We ran r2SCAN meta-GGA on Ce2UNpN4 (P2/m) and found that its mean Ce Bader volume is 18.9 Å³, its mean U Bader volume is 17.2 Å³, its mean Np Bader volume is 17.8 Å³ and its mean N Bader volume is 13.0 Å³.
When C11H20Cl3GaN2 (P-1) is calculated with r2SCAN+rVV10, the mean N Bader volume is 10.5 Å³, the mean H Bader volume is 6.5 Å³, the mean Ga Bader volume is 10.8 Å³, the mean C Bader volume is 9.1 Å³ and the mean Cl Bader volume is 33.5 Å³.
When Y2GeP (Cmcm) is calculated with r2SCAN meta-GGA, the mean Y Bader volume is 16.0 Å³, the mean Ge Bader volume is 28.3 Å³ and the mean P Bader volume is 31.6 Å³.
When CaZnF4 (#36) is calculated with r2SCAN meta-GGA, the mean Ca Bader volume is 12.3 Å³, the mean Zn Bader volume is 8.7 Å³ and the mean F Bader volume is 13.9 Å³.
When PdNb4S8 (P63/mmc) is calculated with r2SCAN meta-GGA, the mean Pd Bader volume is 15.4 Å³, the mean Nb Bader volume is 12.9 Å³ and the mean S Bader volume is 21.7 Å³.
When Ra2HfSnO6 (#225) is calculated with r2SCAN meta-GGA, the mean Ra Bader volume is 24.1 Å³, the mean Hf Bader volume is 9.9 Å³, the mean Sn Bader volume is 9.9 Å³ and the mean O Bader volume is 13.3 Å³.
When BaAgAl2 (#166) is calculated with r2SCAN meta-GGA, the mean Ba Bader volume is 32.0 Å³, the mean Ag Bader volume is 33.0 Å³ and the mean Al Bader volume is 21.6 Å³.
We ran r2SCAN meta-GGA on TaV3Mo6 (#2) and found that its mean Ta Bader volume is 15.9 Å³, its mean V Bader volume is 11.5 Å³ and its mean Mo Bader volume is 16.8 Å³.
When Mg2Au2Al (#127) is calculated with r2SCAN meta-GGA, the mean Mg Bader volume is 6.1 Å³, the mean Au Bader volume is 33.6 Å³ and the mean Al Bader volume is 13.3 Å³.
We ran r2SCAN+rVV10 on Ba2Sr5Bi3O2 (#139) and found that its mean Ba Bader volume is 33.5 Å³, its mean Sr Bader volume is 20.0 Å³, its mean Bi Bader volume is 57.1 Å³ and its mean O Bader volume is 17.9 Å³.
We ran r2SCAN meta-GGA on LuGa3 (#221) and found that its mean Lu Bader volume is 14.6 Å³ and its mean Ga Bader volume is 19.2 Å³.
We ran r2SCAN meta-GGA on LaPt3Au9 (C2/m) and found that its mean La Bader volume is 20.5 Å³, its mean Pt Bader volume is 17.5 Å³ and its mean Au Bader volume is 19.0 Å³.
When LiBa2PaS5 (#36) is calculated with r2SCAN+rVV10, the mean Li Bader volume is 3.7 Å³, the mean Ba Bader volume is 26.6 Å³, the mean Pa Bader volume is 19.0 Å³ and the mean S Bader volume is 32.0 Å³.
When WRu3Ga2 (#123) is calculated with r2SCAN meta-GGA, the mean W Bader volume is 13.5 Å³, the mean Ru Bader volume is 16.0 Å³ and the mean Ga Bader volume is 11.0 Å³.
When TlCrO4 (#62) is calculated with r2SCAN meta-GGA, the mean Tl Bader volume is 21.8 Å³, the mean Cr Bader volume is 7.2 Å³ and the mean O Bader volume is 15.8 Å³.
We ran r2SCAN meta-GGA on Mg5Au3Zn (P63/mcm) and found that its mean Mg Bader volume is 6.1 Å³, its mean Au Bader volume is 37.1 Å³ and its mean Zn Bader volume is 20.0 Å³.
When Zr9Co2P4 (#127) is calculated with r2SCAN meta-GGA, the mean Zr Bader volume is 16.8 Å³, the mean Co Bader volume is 16.2 Å³ and the mean P Bader volume is 21.2 Å³.
We ran r2SCAN+U on Li2Fe2TiO5 (#1) and found that its mean Li Bader volume is 2.8 Å³, its mean Fe Bader volume is 8.9 Å³, its mean Ti Bader volume is 6.9 Å³ and its mean O Bader volume is 12.4 Å³.
When GaTeBr (#36) is calculated with r2SCAN+rVV10, the mean Ga Bader volume is 16.6 Å³, the mean Te Bader volume is 38.6 Å³ and the mean Br Bader volume is 37.4 Å³.
We ran r2SCAN meta-GGA on LaNi4Cu (#65) and found that its mean La Bader volume is 19.4 Å³, its mean Ni Bader volume is 13.0 Å³ and its mean Cu Bader volume is 13.6 Å³.
When MnPt4Zn5 (Pmma) is calculated with r2SCAN meta-GGA, the mean Mn Bader volume is 12.3 Å³, the mean Pt Bader volume is 18.7 Å³ and the mean Zn Bader volume is 11.0 Å³.
We ran r2SCAN meta-GGA on SrPt2Sb2 (#12) and found that its mean Sr Bader volume is 19.7 Å³, its mean Pt Bader volume is 25.1 Å³ and its mean Sb Bader volume is 25.2 Å³.
When K2NiVS4 (Fddd) is calculated with r2SCAN+rVV10, the mean K Bader volume is 21.3 Å³, the mean Ni Bader volume is 12.8 Å³, the mean V Bader volume is 9.7 Å³ and the mean S Bader volume is 31.1 Å³.
When BaFe4O7 (#176) is calculated with r2SCAN+U, the mean Ba Bader volume is 25.4 Å³, the mean Fe Bader volume is 8.3 Å³ and the mean O Bader volume is 14.1 Å³.